gaseous SbMe2(NHMe) (name: dimethyl(methylamido)antimony) was studied in B2GP-PLYP-D3(BJ)//ωB97X-D3(BJ) (remark: not checked against measurements), where its vertical ionization energy equals 8.39 eV and its adiabatic ionization energy equals 7.52 eV.

An O atom (bonded to 3 In and 1 Zn; to 2 In and 1 Zn without the defect; 3.57 Å from the defect) at an O vacancy holding one H (charge -1; as H on metal; the missing O was bonded to 2 In and 2 Zn; nearest metals Zn at 1.9 Å, Zn at 2.0 Å, In at 2.2 Å, In at 2.4 Å and Zn at 3.3 Å) in amorphous In-Zn oxide (In:Zn = 1:2) was studied in HSE06 on r2SCAN geometries (remark: such values missed their lab check; a learned potential made the glass; it may ionize in a larger cell; metals trap two of the electrons, and in HSE06 such forms are almost never as stable as charge +1), where its quadrupole coupling C_Q of ¹⁷O equals 3.41 MHz.

Within r2SCAN+rVV10, a surface C atom (bonded to 3 H, and to C of the adsorbate; 1.2 Å below the adsorbate-free surface's top heavy atom) beside reacted CF3COOH (turned into C3H4F3O2 (with CH3 from the slab, on Si)) on α-cristobalite SiO$_{2}$(101) slab terminated by 2.4 Me3SiO and 2.4 OH groups per nm² of surface (at a coverage of 0.61/nm²) (remark: one of several forms of this termination; other products may be lower) is found to have a bond length C-H of 1.09 Å and a bond length C-C (to the adsorbate) of 1.51 Å.

Within r2SCAN+rVV10, Hf$_{0.5}$Zr$_{0.5}$O$_{2}$ in the orthorhombic Pbcn structure with 37.5% Ti substitution on the cation sublattice (stress-free, Ti$_{12}$Hf$_{10}$Zr$_{10}$O$_{64}$ SQS supercell, one configuration) is found to have a mean Bader charge of Ti of 2.37 e, a mean Bader charge of Hf of 2.73 e, a mean Bader charge of Zr of 2.70 e and a mean Bader charge of O of -1.29 e.

Within r2SCAN+rVV10 on rescaled PBEsol geometries, a (110) slab of cubic W (Im$\bar{3}$m, no. 229) (without surface reconstruction) (remark: not checked against measurements) is found to have a surface energy of 3.9 J/m². Experimentally, W (Im-3m) has a mean surface energy of 2.9 J/m² (crystal-vapour).

Within transition-state theory on r2SCAN+rVV10, an isolated Ni adatom on Cl-terminated Si(100)-(2×1) (one Cl per dimer atom) (remark: this method missed its lab check on barriers; it lies within the top layers, so is no ordinary adatom) is found to have a rate per path of hopping in the easiest direction (25 °C) of 1.3e-10 s⁻¹, a rate per path of hopping in the easiest direction (100 °C) of 5.2e-06 s⁻¹, a rate per path of hopping in the easiest direction (250 °C) of 0.90 s⁻¹ and a rate per path of hopping in the easiest direction (400 °C) of 730 s⁻¹.

the reaction Al(CH3)Cl* → Al(CH3)* + Cl* on Al-terminated Al3Ta(110) was studied in rev-vdW-DF2 (remark: this method missed its lab check; the top lies below the separated reactants or products), where its activation barrier from the adsorbed reactant equals 0.35 eV.

Within PBE0-D3(BJ)//ωB97X-D3(BJ), gaseous AlClBr (name: bromochloroaluminium) is found to have an adiabatic ionization energy of 7.79 eV.

Oxygen-site arsenic (AsO) in monoclinic Ga$_{2}$O$_{3}$ (charge -1, on the O site with 3 Ga at 1.84 to 1.94 Å, atom: As with 5 Ga at 2.25 to 2.73 Å and 4 O at 2.82 to 2.85 Å, part of the defect) was studied in HSE06 ΔSCF on r2SCAN geometries (remark: such values missed their lab check), where its core-level As 3d binding-energy shift (relative to As on Ga's site at charge +2) equals -6.88 eV.

Within r2SCAN, a Zn atom (bonded to 4 O; 3.62 Å from the defect) at an O vacancy (charge +2; the missing O was bonded to 3 In and 1 Zn; nearest metals In at 2.4 Å, In at 2.5 Å, In at 2.6 Å, Zn at 2.8 Å and In at 3.5 Å) in amorphous indium gallium zinc oxide with an atomic ratio of In:Ga:Zn = 3:1:2 (remark: such values missed their lab check; a learned potential made the glass; the sign means little, as η is near 1) is found to have a quadrupole coupling C_Q of ⁶⁷Zn of -15.7 MHz and a field-gradient asymmetry η of 0.93.

CH$_{3}$ overlayer on Pt(111) (1.29 nm² of surface per periodic cell) was studied in r2SCAN+rVV10//rev-vdW-DF2, where its mean adsorption energy per adsorbate (negative if bound) (10.1 per nm²) equals -1.84 eV and its mean adsorption energy per adsorbate (negative if bound) (10.9 per nm²) equals -1.69 eV.

aqueous [Hf(C2O4)(OH)3(H2O)]⁻ (octahedral, singlet, ligand bound by 2 carboxyl O; ligand, in any protonation state: oxalate) was studied in ωB97M-V/SMD//B3LYP-D4 with 12 explicit outer waters, where its total intrinsic atomic orbital charge on the outer waters equals -0.15 e.

An interstitial oxygen atom (O$_{i}$) in wurtzite AlN (P6$_{3}$mc, no. 186) (charge -1, spin 1/2, about Cs symmetry, nucleus: N with 4 Al at 1.77 to 2.05 Å and 1 O at 2.03 Å, with the most spin) was studied in r2SCAN on HSE06 geometries (remark: this charge is never the stable one; in a test radical the isotropic part was over 25% off the all-electron value), where its isotropic ¹⁴N hyperfine coupling a equals 39.8 MHz and its axial ¹⁴N hyperfine coupling b (A∥ = a + 2b) equals 32.3 MHz.

Within rev-vdW-DF2, COOH(a) → CO$_{2}$(a) + H(a) on the Ir(111) facet (remark: not checked against measurements) is found to have a reaction energy (each species adsorbed separately) of 0.29 eV.

Within HSE06 on r2SCAN geometries, a Ga atom (bonded to 5 O; 2.82 Å from the defect) at an O vacancy holding one H (charge -1; as H on metal; the missing O was bonded to 3 Ga; nearest metals Ga at 1.8 Å, Ga at 1.9 Å, Ga at 2.3 Å, Zn at 3.1 Å and Zn at 3.2 Å) in gallium zinc oxide (amorphous, 1 Ga per 1 Zn) (remark: such values missed their lab check; a learned potential made the glass; metals trap two of the electrons, and in HSE06 such forms are almost never as stable as charge +1) is found to have a quadrupole coupling C_Q of ⁷¹Ga of -20.4 MHz.

Within HSE06, tetragonal Ta$_{5}$Sb$_{4}$ (I4/m, no. 87) (r2SCAN-relaxed structure) is found to have a mean Fermi velocity of 4.93 ×10⁵ m/s.

Within HSE06-D3(BJ)//r2SCAN+rVV10, the etch step *Ti + *OH + HF(g) + H2O(g) → *Ti-F + H2O(g) + H2O(g) (HF turning OH into H2O, with H2O as the proton's relay) on hydroxylated anatase TiO$_{2}$(001) with 4.7 μ1-OH per nm² (simulation cell with a 1.28 nm² cross-section parallel to the surface) (remark: not checked against measurements) is found to have an activation barrier (from the adsorbed state) of 0.66 eV and a transition-state energy (relative to the separated reactants) of -0.80 eV.

Within transition-state theory on ωB97M-V//r2SCAN+rVV10, the reaction O-[C5H13O2Si]* + Ru(EtCp)2 → O-Ru(EtCp)* + [C5H13O2Si]EtCp* (Ru(EtCp)2 = bis(ethylcyclopentadienyl)ruthenium) at a full inhibitor layer of trimethoxy(propyl)silane (bound by Si(nPr)(OMe)3 + H* → SiC5H13O2* + CH4O; 2.3 per nm²), less one molecule per cell, on hydroxylated monoclinic ZrO$_{2}$($\bar{1}$11) facet bearing 4.5 bridging OH groups per square nanometer (1.33 nm² periodic slab, gas held at 10 Pa) (remark: not checked against measurements; the product can fall back, so it assumes a further step that takes 1 s; with estimated vibrations) is found to have a log10 of the net rate per site in s⁻¹, ignoring competing reactions (150 °C) of -49.3, a log10 of the net rate per site in s⁻¹, ignoring competing reactions (250 °C) of -41.8 and a log10 of the net rate per site in s⁻¹, ignoring competing reactions (350 °C) of -37.5.

The vacancy-nitrogen pair (VSi–NC) in 3C-SiC (F$\bar{4}$3m, no. 216) (3C polytype, charge 0, spin 3/2, about C3v symmetry, nucleus: Si with 4 C at 1.88 to 1.89 Å, 4.6 Å from the atom with the most spin, mean of 3 alike) was studied in HSE06 (remark: a state with opposed spins is lower; not HSE06's ground state; the isotropic part lacks core polarization), where its isotropic ²⁹Si hyperfine coupling a equals -2.08 MHz and its axial ²⁹Si hyperfine coupling b (A∥ = a + 2b) equals -0.46 MHz.

Within r2SCAN on r2SCAN+rVV10 geometries, a C atom (bonded to 2 H, O and C) of intact adsorbed EtOH on pristine C54 TiSi$_{2}$(001) (at a coverage of 0.64/nm²) (remark: the thin slab distorts; the surface is metastable, as it has a lower form) is found to have a Bader charge of C (ground state) of 0.47 e, a Bader charge of C (with the core hole, counting its charge) of -0.61 e and an adsorbate's gain of Bader electrons with the core hole (which overstates the charge transfer) of 0.47.

H interstitial in amorphous In-Zn-O (In:Zn = 5:1) (q = -1, d(H–Zn) = 1.61 Å, d$_{min}$(H···O) = 2.79 Å) was studied in r2SCAN (remark: a learned potential made the glass; this method's wavenumbers just missed their lab check), where its highest harmonic wavenumber of H equals 1524 cm-1 and its Bader charge of H equals -0.44 e.

Oxygen-site carbon (CO) in wurtzite ZnO (charge -1, spin 1/2, about C1 symmetry, nucleus: O with 4 Zn at 1.95 to 2.03 Å, 3.22 Å from the atom with the most spin) was studied in HSE06, where its net p spin on the atom (in its PAW sphere) equals 0.021 electrons.

Within BEEF-vdW on rev-vdW-DF2 geometries, an ordered monolayer of the carboxylic acid C5H10O2 (R-COOH → RCOO* + ½ H2, R = butyl) on clean tantalum (110) surface (5.21 molecules/nm², 2 per cell) (remark: not checked against measurements; a carboxylate has bent over, and binds through its carbon too) is found to have a reaction energy per molecule (from the uncoated surface and the gas, negative if favourable) of -2.51 eV.

gaseous Mo(NMe2)3 (name: tris(dimethylamido)molybdenum) was studied in ωB97X-D3(BJ), where its Hirshfeld charge on the Mo atom equals 0.59 e, its Hirshfeld charge on each dimethylamido ligand equals -0.20 e, its Hirshfeld spin population on the Mo atom equals 2.68 and its Hirshfeld spin population on each dimethylamido ligand equals 0.11.